Computed values

Formula & System & Method & Mean distance between bonded tin and chlorine atoms [Å] & Mean distance between bonded tin and phosphorus atoms [Å] & Minimum intermolecular Cl–H distance [Å] & Minimum intermolecular C–H distance [Å] & Shortest intermolecular H···H distance [Å] \\
\hline
solid Sn(PMe3)2Cl4 & P21/c molecular crystal with 2 formula units in the primitive unit cell & rev-vdW-DF2 & 2.512 & 2.593 & 2.70 & 2.78 & 2.39 \\